wurtzite AlN doped with 16.7% Sc on the cation sites, (0001) film at +2% biaxial strain, one quasi-random Al40Sc8N48 cell; r2SCAN+rVV10 (remark: this method missed its lab check); electromechanical coupling coefficient k_t² 21.2 %
indium-doped AlN, hexagonal BN-like polymorph with planarity enforced, 16.7% cation-site doping, clamped to the wurtzite phase's (0001) plane at +2% biaxial strain, one quasi-random Al40In8N48 cell; LDA (remark: the same calculation in HSE06 missed its lab check); calculated band gap Eg (counting any defect levels) 2.5 eV
gas-phase dissociation TaCl4(OtBu) → TaCl3(OtBu) + Cl; PBE0-D3(BJ)//ωB97X-D3(BJ) (remark: not checked against measurements); ΔE_diss(0 K) 3.93 eV
gas-phase reaction HfCp2Cl2 + HF → HfCp2FCl + HCl; PBE0-D3(BJ); magnitude of the imaginary frequency at the transition state 136 cm-1; F-H distance of the breaking bond at the TS 1.086 angstrom; Hf-Cl distance of the breaking bond at the TS 3.011 angstrom; dTS(Cl-H), forming bond 1.596 angstrom; dTS(Hf-F), forming bond 2.174 angstrom
antipolar Pbca phase of Hf0.5Zr0.5O2 with Sm substituted on 12.5% of the cation sites and 3.12% of the O sites vacant for charge compensation, stress-free, one quasi-random Hf14Zr14Sm4O62 cell; r2SCAN+rVV10; effective coordination number of samarium 6.8; average bond distance of Sm to its bonded neighbors 2.339 angstrom; effective coordination number of hafnium 6.6; average bond distance of Hf to its bonded neighbors 2.126 angstrom; effective coordination number of zirconium 6.6; average bond distance of Zr to its bonded neighbors 2.144 angstrom
ruthenium aluminide (Pm-3m, #221), Ni-for-Al substitution, rich limits set by the pure elements or spontaneous vacancies, ignoring other compounds; r²SCAN (remark: not checked against measurements); dissolution energy of Ni from bulk Ni (Ru-rich) 0.53 eV; dissolution energy of Ni from bulk Ni (Al-rich) 1.95 eV
Mo(110) slab, initially bare, with H surface coverage of 1.2 atoms per square nanometre, 0.84 nm² cell; RPBE//r2SCAN+rVV10 (remark: r2SCAN+rVV10 missed its lab check on level shifts); work function (WF) 4.40 eV; change in surface work function compared with the surface before modification 0.02 eV
pristine (11-20) facet of GaN, reaction GeH4(g) → GeH3* + H* (dissociative adsorption; GeH3 goes to the Ga atom and H to the N atom) at two bonded surface atoms (bare Ga and bare N), 1.14 nm² cell; RPBE//r2SCAN+rVV10 (remark: not checked against measurements); binding energy of the reactant to the surface (negative if bound) 0.16 eV; reaction energy ΔE (separated reactants → product) -0.98 eV